Simulation summary

Cl<sub>8</sub>Mn<sub>3</sub>Tl<sub>2</sub> (C2/m); r2SCAN+U+rVV10; average volume per atom: 27 Å³/atom
AuBiSe (P3m1); r2SCAN+rVV10; average volume per atom: 24 Å³/atom
Lu(TeO3)F (P21/m); r²SCAN; average volume per atom: 17 Å³/atom
AgLa<sub>2</sub>Pd<sub>3</sub>Zn<sub>4</sub> (P-4m2); r²SCAN; average volume per atom: 20 Å³/atom
NSSc<sub>2</sub> (P6<sub>3</sub>/mmc); r²SCAN; average volume per atom: 14 Å³/atom
Ag<sub>7</sub>MgSb<sub>2</sub>Zn<sub>2</sub> (Cmmm); r²SCAN; average volume per atom: 19 Å³/atom
Cd<sub>2</sub>GaNaS<sub>4</sub> (I-42m); r²SCAN; average volume per atom: 24 Å³/atom
Al<sub>2</sub>NiO<sub>4</sub> (Cm); r2SCAN+U; average volume per atom: 9 Å³/atom